compound & symmetry & case & functional & remark & result \\
\hline
TlK2PO4 & I-42m, No. 121 & - & DFT-r2SCAN & doubtful & hole effective mass m_h* harmonically averaged over directions 4.757 m_0 \\
BiAgCs2I2Br4 & I4/mmm, No. 139 & - & DFT-PBEsol & - & hole effective mass m_h* harmonically averaged over directions 0.301 m_0 \\
Sr2SeBr2 & R-3m, No. 166 & - & HLE17 & - & hole effective mass m_h* harmonically averaged over directions 1.343 m_0 \\
RhCsS2 & C2/m, No. 12 & - & DFT-r2SCAN & - & hole effective mass m_h* harmonically averaged over directions 1.049 m_0 \\
At2Br5Cl & Cm, No. 8 & - & rVV10 & - & hole effective mass m_h* harmonically averaged over directions 1.339 m_0; polycrystalline shear modulus in the Voigt-Reuss-Hill approximation 7.28 GPa; modulus of elasticity (Hill average) 19.24 GPa; ω_max(Γ) of the simulation cell 235.4 cm-1; E_mix (ref. AtCl3 and AtBr3, both Cmc21) -0.428 meV/atom; ν_H 0.322 \\
CuSrBaAsO & Pm, No. 6 & - & r²SCAN+rVV10 & - & hole effective mass m_h* harmonically averaged over directions 0.370 m_0; E_mix (ref. Ba2CuAsO and Sr2CuAsO, both P21/m) 11.26 meV/atom \\
Sn3MgO4 & C2/m, No. 12 & two-dimensional crystal, 1-layer slab & DFT-r2SCAN & - & hole effective mass m_h* harmonically averaged over directions 3.171 m_0 \\
SrBaSO & I-4m2, No. 119 & - & LDA (VWN) & doubtful & hole effective mass m_h* harmonically averaged over directions 0.681 m_0 \\
Al2InAs3 & Pmn2_1, No. 31 & - & DFT-r2SCAN & - & hole effective mass m_h* harmonically averaged over directions 0.362 m_0 \\
WSSe & Pnnm & sheet, 1 layer & rev-vdW-DF2 & - & hole effective mass m_h* harmonically averaged over directions 0.441 m_0 \\
Pb2Bi2AsPO10 & P1 & - & DFT-PBEsol & - & hole effective mass m_h* harmonically averaged over directions 2.509 m_0; polycrystalline shear modulus in the Voigt-Reuss-Hill approximation 23.39 GPa; modulus of elasticity (Hill average) 58.17 GPa; ω_max(Γ) of the simulation cell 982.1 cm-1; E_mix (ref. PbBiPO5 and PbBiAsO5, both P-1) 2.995 meV/atom; ν_H 0.243 \\
Mg4Zn4SeTe7 & Pmm2 & - & r²SCAN+D3(BJ)-ATM & - & hole effective mass m_h* harmonically averaged over directions 0.367 m_0; E_mix (ref. Mg8SeTe7 and Zn8SeTe7, both Pmm2) 19.39 meV/atom \\
Li2MgSiSe3S & Cm, No. 8 & - & DFT-HSE06 & doubtful & hole effective mass m_h* harmonically averaged over directions 1.009 m_0 \\
MnC2O6 & R-3, No. 148 & two-dimensional crystal, 1-layer slab & r²SCAN+rVV10 & - & hole effective mass m_h* harmonically averaged over directions 1.455 m_0; maximum atom-resolved spin moment 2.697 μB \\
Bi2ScSbSe6 & Cm, No. 8 & two-dimensional crystal, N = 2 layers & r²SCAN+D3(BJ) & - & hole effective mass m_h* harmonically averaged over directions 1.028 m_0 \\
GaAlSeSTe & Cc, No. 9 & - & WC & doubtful & hole effective mass m_h* harmonically averaged over directions 0.576 m_0 \\